Computed values

* orthorhombic CaBi4Ti4O15: HSE06 hybrid DFT magnetization M 0.0 μB per atom
* rhombohedral Na2Zn15Al2 (R-3m): DFT (PBEsol) magnetization M 0.0 μB per atom
* cubic Tl2SnCl6 (Fm-3m): r2SCAN meta-GGA magnetization M 0.0 μB per atom
* tetragonal Mg2IrAuSb2 (P-4m2): r²SCAN+rVV10 magnetization M 0.0 μB per atom
* Zr6C5N (C2/m): r2SCAN meta-GGA magnetization M 0.0 μB per atom
* tetragonal Fe2O3 (I41/amd): r²SCAN+U magnetization M 0.0 μB per atom [experimental value: Fe2O3 (maghemite): saturation moment per atom 0.476 μB (powder)]
* rhombohedral Hg3Ta4O12 (R3m): r2SCAN meta-GGA magnetization M 0.0 μB per atom
* HfNb4Cu2 (I4mm): r2SCAN meta-GGA magnetization M 0.0 μB per atom
* trigonal Bi2Mg6Al3SbTe6 (P31m): r²SCAN+rVV10 magnetization M 0.0 μB per atom
* TiBr2 (P63/mmc): HSE06+D3 magnetization M 0.0 μB per atom
* tetragonal Cu3Hg2Ga3Ge4Te16 (P-4): HSE06 hybrid DFT magnetization M 0.0 μB per atom
* PaTe5 (Cmcm): rev-vdW-DF2 magnetization M 0.0 μB per atom
* rhombohedral Ca3WO6 (R3): r²SCAN+U magnetization M 0.0 μB per atom
* cubic AgCd3 (Pm-3m): r2SCAN meta-GGA magnetization M 0.0 μB per atom
* orthorhombic ZrCoP (Pnma): DFT (PBEsol) magnetization M 0.0 μB per atom
* Si(BO3)F (R3): r2SCAN meta-GGA magnetization M 0.0 μB per atom
* tetragonal KLiLaTaO5 (P4/nmm): r2SCAN meta-GGA magnetization M 0.0 μB per atom
* orthorhombic BaCdOS (Cmcm): r2SCAN meta-GGA magnetization M 0.0 μB per atom
* CdZn3Ni4Pd2Pt2O16 (C2): r²SCAN+U magnetization M 0.0 μB per atom
* tetragonal LaNiGe3 (I4mm): DFT (PBEsol) magnetization M 0.0 μB per atom
* trigonal Be8BAsSe2S6 (P3m1): r2SCAN meta-GGA magnetization M 0.0 μB per atom
* tetragonal Bi2Ti2O7 (I-42d): r2SCAN meta-GGA magnetization M 0.0 μB per atom
* orthorhombic CaPbTi2O6 (Pmn21): r²SCANh magnetization M 0.0 μB per atom
* KCdAlTe3 (C2/c): r2SCAN meta-GGA magnetization M 0.0 μB per atom
* orthorhombic YPdGa2 (Cmcm): r2SCAN meta-GGA magnetization M 0.0 μB per atom
* Ti3Pt2CuO (Fd-3m): DFT (PBEsol) magnetization M 0.0 μB per atom
* hexagonal Mo3B2S9 (P-62m): r²SCAN+rVV10 magnetization M 0.0 μB per atom
* hexagonal ZrNH (P-62m): r2SCAN meta-GGA magnetization M 0.0 μB per atom
* tetragonal KFe2As2 (I4/mmm): r2SCAN meta-GGA magnetization M 0.0 μB per atom
* orthorhombic SrWON2 (Pna21): r²SCANh magnetization M 0.0 μB per atom
* cubic RbNiF3: r²SCAN+U magnetization M 0.0 μB per atom [experimental value: RbNiF3 (6H hexagonal perovskite, P63/mmc): saturation moment per atom 0.152 μB (4.2 K)]
* rhombohedral Sm7ScMo6O30 (R-3): r²SCAN+U (remark: 4f moments left out) magnetization M 0.0 μB per atom